Simulation summary

According to DFT-r2SCAN, the (11-20) facet of LiBC in P63/mmc (5.5 Å film) has a γ_surf of 2.84 J/m². At the SevenNet-l3i5 (machine-learned potential) level, the (100) surface of SrPdNiSb2 in P4/nmm (6.8 Å film) shows a γ_surf of 0.54 J/m². At the DFT (LDA) level, the (010) facet of CsH2N in P21/m (10.4 Å film) (remark: doubtful: it includes the strain energy of another functional's geometry) shows a γ_surf of 0.23 J/m². According to DFT-HSE06, the (100) facet of Au4InSi (gold indium silicide) in P-1 (13.4 Å film) (remark: doubtful: it includes the strain energy of another functional's geometry) has a γ_surf of 0.57 J/m². According to WC, the (101) surface of MnAu4Ag in P4/mmm (12.5 Å film) (remark: not the ground state; doubtful: it includes the strain energy of another functional's geometry) has a γ_surf of 1.40 J/m². According to DFT-r2SCAN, the (110) surface of Sc4RuZn in P4/mmm (9.1 Å film) has a γ_surf of 1.47 J/m². According to rMS-RPBEl, the (11-20) facet of GaAl2B2As5 in R3m (5.6 Å film) (remark: doubtful: it includes the strain energy of another functional's geometry) has a γ_surf of 0.54 J/m². At the DFT-HSE06 level, the (100) facet of Y4SiSe3 in I4/mmm (5.7 Å film) (remark: doubtful: it includes the strain energy of another functional's geometry) shows a γ_surf of 0.63 J/m². At the DFT-r2SCAN level, the (100) surface of LaTiAlGe2 in I-4m2 (10.2 Å film) shows a γ_surf of 1.42 J/m². According to rMS-RPBEl, the (100) facet of intermetallic Mo2RhNi in I4/mmm (5.6 Å film) (remark: doubtful: it includes the strain energy of another functional's geometry) has a γ_surf of 2.93 J/m². According to DFT (LDA), the (110) facet of CsKSiH6 in F-43m (11.4 Å film) (remark: doubtful: it includes the strain energy of another functional's geometry) has a γ_surf of 0.22 J/m². At the r²SCAN+D4 level, the (010) surface of InGa2As2Sb in Cm (8.4 Å film) shows a γ_surf of 0.68 J/m². According to SevenNet-l3i5 (machine-learned potential), the (010) facet of ordered In0.5Ga0.5As0.75Sb0.25 in Cm (8.4 Å film) has a γ_surf of 0.36 J/m². At the vdW-DF level, the (10-10) facet of Ba3FeSb2O6 in P-3m1 (15.0 Å film) (remark: not the ground state; doubtful: it includes the strain energy of another functional's geometry) shows a γ_surf of 0.42 J/m². At the DFT-r2SCAN level, the (110) facet of intermetallic Hf2MoPd in P4/mmm (9.3 Å film) shows a γ_surf of 2.20 J/m². Experimentally, Al2O3 (phase not stated) has a mean surface energy of 0.905 J/m² (face). According to optPBE-vdW, the (001) facet of Al2O3 (aluminum oxide) in C2/c (11.6 Å film) (remark: doubtful: it includes the strain energy of another functional's geometry) has a γ_surf of 1.55 J/m². According to DFT-PBEsol, the (110) facet of Ga2SnTe (gallium tin telluride) in I-42d (10.9 Å film) has a γ_surf of 0.50 J/m². At the r²SCAN+rVV10 level, the (010) facet of Ga2NP in Cm (3.5 Å film) shows a γ_surf of 0.63 J/m². At the OFR2 level, the (010) facet of ordered Mg0.4Zn0.6S0.8Se0.2 in Cm (7.8 Å film) (remark: doubtful: it includes the strain energy of another functional's geometry) shows a γ_surf of 0.55 J/m². According to DFT-HSE06, the (110) facet of KTlSe3 (potassium thallium selenide) in Cmc21 (6.0 Å film) has a γ_surf of 0.12 J/m². At the HISS level, the (010) facet of Sc6Ge2PTe3 in C2/m (17.7 Å film) (remark: doubtful: it includes the strain energy of another functional's geometry) shows a γ_surf of 1.31 J/m². According to HSEsol, the (100) surface of CaFeNiAs2 in I-4m2 (6.0 Å film) (remark: not the ground state; doubtful: it includes the strain energy of another functional's geometry) has a γ_surf of 1.14 J/m². According to HSEsol, the (110) facet of intermetallic TiTaCo2 in P4/mmm (8.0 Å film) (remark: doubtful: it includes the strain energy of another functional's geometry) has a γ_surf of 2.77 J/m². At the PET-MAD-S 1.6 (machine-learned potential) level, the (10-10) facet of Ca2Cu3Ge (calcium copper germanide) in P63/mmc (13.8 Å film) shows a γ_surf of 0.86 J/m².